Computed values

compound; space group; theory; result
Mg2Rh3P; R-3m; r²SCAN; "PDOS(E_F) of rhodium 4d orbitals per eV per atom of Rh 0.64; PDOS(E_F) of phosphorus 3p orbitals per eV per atom of P 0.28"
CaAuAl; P6̄2m; r²SCAN; "PDOS(E_F) of calcium 3d orbitals per eV per atom of Ca 0.53; PDOS(E_F) of gold 5d orbitals per eV per atom of Au 0.086; PDOS(E_F) of aluminum 3p orbitals per eV per atom of Al 0.57"
Nb₅Ir₄Ga; P4/mmm; r²SCAN; "PDOS(E_F) of niobium 4d orbitals per eV per atom of Nb 0.97; PDOS(E_F) of iridium 5d orbitals per eV per atom of Ir 0.42; PDOS(E_F) of gallium 4s orbitals per eV per atom of Ga 0.040; PDOS(E_F) of gallium 4p orbitals per eV per atom of Ga 0.21"
MnHf₅N₆; C2/m; r²SCAN; "PDOS(E_F) of manganese 3d orbitals per eV per atom of Mn 0.16; PDOS(E_F) of hafnium 5d orbitals per eV per atom of Hf 0.46; PDOS(E_F) of nitrogen 2p orbitals per eV per atom of N 0.096"
ScZr₂AlN; P4/mmm; r²SCAN; "PDOS(E_F) of scandium 3d orbitals per eV per atom of Sc 0.69; PDOS(E_F) of zirconium 4d orbitals per eV per atom of Zr 1.00; PDOS(E_F) of aluminum 3p orbitals per eV per atom of Al 0.096; PDOS(E_F) of nitrogen 2p orbitals per eV per atom of N 0.10"
LaIn₃; I4/mmm; r²SCAN; "PDOS(E_F) of lanthanum 5d orbitals per eV per atom of La 0.90; PDOS(E_F) of lanthanum 4f orbitals per eV per atom of La 0.082; PDOS(E_F) of indium 5s orbitals per eV per atom of In 0.066; PDOS(E_F) of indium 5p orbitals per eV per atom of In 0.37"
Ta₆Nb₅Rh; Immm; r²SCAN; "PDOS(E_F) of tantalum 5d orbitals per eV per atom of Ta 0.75; PDOS(E_F) of niobium 4d orbitals per eV per atom of Nb 0.94; PDOS(E_F) of rhodium 4d orbitals per eV per atom of Rh 0.25"
Ga₃Bi₂; R3̄c; r²SCAN+rVV10; "PDOS(E_F) of gallium 4s orbitals per eV per atom of Ga 0.11; PDOS(E_F) of gallium 4p orbitals per eV per atom of Ga 0.23; PDOS(E_F) of bismuth 6s orbitals per eV per atom of Bi 0.054; PDOS(E_F) of bismuth 6p orbitals per eV per atom of Bi 0.27"
In5P3Te3; Pmm2; r²SCAN+rVV10; "PDOS(E_F) of indium 5s orbitals per eV per atom of In 0.00; PDOS(E_F) of indium 5p orbitals per eV per atom of In 0.00; PDOS(E_F) of phosphorus 3p orbitals per eV per atom of P 0.00; PDOS(E_F) of tellurium 5s orbitals per eV per atom of Te 0.00; PDOS(E_F) of tellurium 5p orbitals per eV per atom of Te 0.017"
NbPt₄Zn₃; P4/mmm; r²SCAN; "PDOS(E_F) of niobium 4d orbitals per eV per atom of Nb 0.82; PDOS(E_F) of platinum 5d orbitals per eV per atom of Pt 0.19; PDOS(E_F) of zinc 3d orbitals per eV per atom of Zn 0.008"
Sc₁₄ZrAl; Amm2; r²SCAN; "PDOS(E_F) of scandium 3d orbitals per eV per atom of Sc 0.84; PDOS(E_F) of zirconium 4d orbitals per eV per atom of Zr 1.23; PDOS(E_F) of aluminum 3p orbitals per eV per atom of Al 0.28"
HfMnFeAl; F4̄3m; r²SCAN; "PDOS(E_F) of hafnium 5d orbitals per eV per atom of Hf 0.28; PDOS(E_F) of manganese 3d orbitals per eV per atom of Mn 0.20; PDOS(E_F) of iron 3d orbitals per eV per atom of Fe 0.39; PDOS(E_F) of aluminum 3p orbitals per eV per atom of Al 0.17"
Ti₈C₂N₃; C2/m; r²SCAN; "PDOS(E_F) of titanium 3d orbitals per eV per atom of Ti 0.76; PDOS(E_F) of carbon 2p orbitals per eV per atom of C 0.047; PDOS(E_F) of nitrogen 2p orbitals per eV per atom of N 0.047"
La₈CoPd₂; C2/m; r²SCAN; "PDOS(E_F) of lanthanum 5d orbitals per eV per atom of La 0.86; PDOS(E_F) of lanthanum 4f orbitals per eV per atom of La 0.088; PDOS(E_F) of cobalt 3d orbitals per eV per atom of Co 0.22; PDOS(E_F) of palladium 4d orbitals per eV per atom of Pd 0.088"
BaFeGe₂; C2/m; r²SCAN; "PDOS(E_F) of barium 5d orbitals per eV per atom of Ba 0.30; PDOS(E_F) of iron 3d orbitals per eV per atom of Fe 0.69; PDOS(E_F) of germanium 4s orbitals per eV per atom of Ge 0.039; PDOS(E_F) of germanium 4p orbitals per eV per atom of Ge 0.30"
Sr₃Mg₂Au₃Sn; Amm2; r²SCAN; "PDOS(E_F) of strontium 4d orbitals per eV per atom of Sr 0.67; PDOS(E_F) of gold 5d orbitals per eV per atom of Au 0.058; PDOS(E_F) of tin 5s orbitals per eV per atom of Sn 0.023; PDOS(E_F) of tin 5p orbitals per eV per atom of Sn 0.99"
Zr₂Mo₃Mn; R3̄m; r²SCAN; "PDOS(E_F) of zirconium 4d orbitals per eV per atom of Zr 0.70; PDOS(E_F) of molybdenum 4d orbitals per eV per atom of Mo 0.55; PDOS(E_F) of manganese 3d orbitals per eV per atom of Mn 0.56"
Co₆ZnGa₅; Cmmm; r²SCAN; "PDOS(E_F) of cobalt 3d orbitals per eV per atom of Co 0.39; PDOS(E_F) of zinc 3d orbitals per eV per atom of Zn 0.014; PDOS(E_F) of gallium 4s orbitals per eV per atom of Ga 0.007; PDOS(E_F) of gallium 4p orbitals per eV per atom of Ga 0.088"
CoPtS4; C2/m; r²SCAN+rVV10; "PDOS(E_F) of cobalt 3d orbitals per eV per atom of Co 0.39; PDOS(E_F) of platinum 5d orbitals per eV per atom of Pt 0.11; PDOS(E_F) of sulfur 3p orbitals per eV per atom of S 0.22"
CeRh2Si2; I4/mmm; r²SCAN; "PDOS(E_F) of cerium 5d orbitals per eV per atom of Ce 0.53; PDOS(E_F) of cerium 4f orbitals per eV per atom of Ce 1.40; PDOS(E_F) of rhodium 4d orbitals per eV per atom of Rh 0.42; PDOS(E_F) of silicon 3p orbitals per eV per atom of Si 0.19"
Ba₅InI₄; I4/m; r²SCAN+rVV10; "PDOS(E_F) of barium 5d orbitals per eV per atom of Ba 0.50; PDOS(E_F) of indium 5s orbitals per eV per atom of In 0.002; PDOS(E_F) of indium 5p orbitals per eV per atom of In 0.38; PDOS(E_F) of iodine 5p orbitals per eV per atom of I 0.028"
Mg₂GaAl; P4/mmm; r²SCAN; "PDOS(E_F) of gallium 4s orbitals per eV per atom of Ga 0.080; PDOS(E_F) of gallium 4p orbitals per eV per atom of Ga 0.46; PDOS(E_F) of aluminum 3p orbitals per eV per atom of Al 0.40"
Pd₉AuZn₂; P4/mmm; r²SCAN; "PDOS(E_F) of palladium 4d orbitals per eV per atom of Pd 1.07; PDOS(E_F) of gold 5d orbitals per eV per atom of Au 0.14; PDOS(E_F) of zinc 3d orbitals per eV per atom of Zn 0.008"
MnIr2Al8; Immm; r²SCAN; "PDOS(E_F) of manganese 3d orbitals per eV per atom of Mn 0.27; PDOS(E_F) of iridium 5d orbitals per eV per atom of Ir 0.14; PDOS(E_F) of aluminum 3p orbitals per eV per atom of Al 0.098"